HSE06-D3(BJ)//r2SCAN+rVV10 predicts that a neutral Te atom on Ge's site in chlorine-covered germanium (110) surface (1.36 nm² cell) (remark: r2SCAN+rVV10 missed its lab check; includes the strain of a crowded layer; its electronic state is in doubt) has an energy of segregation from the sixth to the first atomic layer, with the Cl on the top-layer site released as ½ Cl2 gas (negative if favourable) of -0.51 eV.